The band of the Si-O stretch of O bonded to Al and Si (mixed with the Al-O stretch of O bonded to Al and Si; one mode per cell) at the reacting site after the step O-SiMe3* + AlCl3 → O-AlCl2* + SiMe3Cl (earlier: SiMe3(NMe2) binds at O-H and loses NMe2 as HNMe2) on α-cristobalite SiO2(101) with 4.9 single silanols per nm² (1.6 nm² cell) was studied in rev-vdW-DF2 (remark: not checked against measurements; the product may have lower forms), where its infrared intensity (per cell, field normal to the surface) equals 210 km/mol.